Calculated properties

Calculations on the (11-20) surface of RbSbTe2 (R3m) (4.4 Å film) with DFT (PBEsol) yield an electron affinity of 2.50 eV.
With hybrid DFT (HSE06), we obtain for the point defect In(Al) (site 1 of 3) in Al4Au3Ca2Mg (C222) (1 in 12) a density of states within about 0.4 eV of the Fermi level of 0.420 states/eV per atom.
Calculations on the (11-20) surface of CdSe2Te2Zn3 (P3m1) (8.4 Å film) with DFT-LDA (remark: doubtful: it includes the strain energy of another functional's geometry) yield a surface energy of 0.28 J/m².
Calculations on Al2Pd3Zn2 (R-3m) with MACE-MPA-0 (machine-learned potential) yield an energy of formation of -0.63 eV per atom.